Calculated properties

## Si (Fd-3m), interstitial B at the perfect 60° dislocation, Burgers vector 1/2⟨110⟩, line along ⟨110⟩, glide plane (111), core structure: glide set, with a 5/7 ring and its core atoms paired along the line, one defect per 15.4 Å of line
DFT-r2SCAN results
remark: this method missed its lab check
defect–dislocation binding energy at EF = EV + 0.21 eV, positive for attraction: 1.95 eV
defect–dislocation binding energy at EF = EV + 0.34 eV, positive for attraction: 2.21 eV